Calculated properties

H-covered (000-1) surface of GaN, reaction GeH4(g) + H* → GeH3* + H2(g) (exchange with a surface group; the molecule's Ge atom gives one of its own H atoms to the leaving group, and takes the surface's) at a surface N atom, H coverage of 3/4 monolayer, surface supercell of 1.05 nm² | r2SCAN+rVV10 | formed Ge-N bond length in the final state (FS): 1.87 Å | formed Ge-H bond length in the final state (FS): 1.53 Å
alpha-SnO (P4/nmm), F on O's site next to K on Sn's site, charge 0 | DFT-r2SCAN | average Bader charge of 2 Sn atoms 3.9 Å from the defect center: 1.32 e | average Bader charge of 2 Sn atoms 4.7 Å from the defect center: 1.30 e | Bader charge on a single Sn atom at 4.8 Å from the defect centre: 1.31 e | average Bader charge of 2 O atoms 5.2 Å from the defect center: -1.31 e
amorphous In-Ga-Zn oxide (In:Ga:Zn = 2:3:1), O atom (bonded to 1 In and 3 Ga; 2.90 Å from the defect) at an O vacancy with one H 2.9 Å away (charge -1; as H on metal; the missing O was bonded to 1 In and 2 Ga; the metals nearest to the vacant site are Ga at 1.4 Å, Ga at 1.6 Å, In at 2.2 Å, Ga at 2.8 Å and Ga at 3.5 Å) | HSE06 on r2SCAN geometries (remark: such values missed their lab check; a learned potential made the glass; metals trap two of the electrons, and in HSE06 such forms are almost never as stable as charge +1) | NQCC C_Q for ¹⁷O: 3.45 MHz
O transfer from adsorbed HCHO to the surface, leaving adsorbed CH2, on Rh(111) already bearing 1.9 MeCp ligands per square nanometer, cell cross-section 1.57 nm^2 | harmonic transition-state theory on optB88-vdW//rev-vdW-DF2 (remark: the same calculation in rev-vdW-DF2 missed its lab check on clean surfaces' barriers) | log10 of the rate constant of the forward reaction in s⁻¹ at 200 °C: 2.8 | log10 of the rate constant of the forward reaction in s⁻¹ at 300 °C: 4.6 | log10 of the rate constant of the forward reaction in s⁻¹ at 400 °C: 6.0 | log₁₀(k_−1/s⁻¹), reverse step, per site with θ = 1 for each reacting adsorbate, T = 300 °C: 2.1
sapphire (Al2O3), pair made of a Zr-on-Al substitution and a F-on-O substitution (ZrAl–FO), charge +1, spin 1/2, about C1 symmetry, nucleus: Al with 6 O at 1.83 to 1.98 Å, 3.56 Å from the atom with the most spin | PBEsol on HSE06 geometries | ²⁷Al quadrupolar coupling constant: -3.03 MHz | N↑ − N↓ in the atom's Voronoi cell: 0.004 electrons
CoCp(CO)2 adsorbed on W(110), with half a layer of O in threefold hollows (2×1), coverage 0.88 per nm², reacted: split into CoC6H5O (on W) and CO (on W), 1 Co-C bond opened | r2SCAN+rVV10 (remark: not checked against measurements; other products may be lower) | adsorption energy of the reacted state relative to the gas-phase molecule (negative if exothermic): -2.16 eV
initially bare Si(100), with buckled dimers (p(2×2)), then modified (added HBr: 0.8 per nm²), recoil ejection of SiBr from the surface, kick along the outward normal to the group SiBr as a whole, which has 3 Si-Si bonds to the surface and whose Si lies 2.09 Å below the highest atom, 1.18 nm² cell at 0 K, one trajectory after a recoil of 17.86 eV | r2SCAN molecular dynamics | vertical displacement of SiBr at 9.28 fs: 0.52 Å | vertical displacement of SiBr at 18.97 fs: 1.04 Å | vertical displacement of SiBr at 28.92 fs: 1.53 Å | vertical displacement of SiBr at 39.22 fs: 2.01 Å | vertical displacement of SiBr at 51.72 fs: 2.56 Å | vertical displacement of SiBr at 62.96 fs: 3.04 Å
O interstitial near the interface of noncrystalline SiO2 on noncrystalline InGaZnO4 (model 2), host a-SiO2, depth from interface 2: 0.4 Å, bonded neighbors: 2 O at q = +2, 1 Si and 2 Zn at q = -2 | DFT-HSE06 (remark: one site in one model; this method missed its lab check) | thermodynamic transition level ε(+1/0) relative to the valence band maximum of amorphous SiO2: 2.04 eV | E_CBM(a-SiO2) − ε(+1/0): 5.43 eV